Calculated properties

Q: What does rev-vdW-DF2 on r²SCAN+rVV10 geometries give for the reaction Si-O + H2S → Si-SH + H-O of one molecule with one Si-O bond in amorphous-phase SiO2 (one bond chosen as representative, 1.62 Å long, coordination 4 O at the attacked Si and 2 Si at the leaving O, angle at that O 142°) (remark: barely checked against measurements; a learned potential made the glass; probably about 0.2 eV too low, to judge by coupled cluster on molecules)?
A: The transition-state energy relative to the gas-phase molecule and pristine glass is 1.82 eV and the activation energy E_a from the lowest-energy pre-reaction state at the bond is 2.07 eV.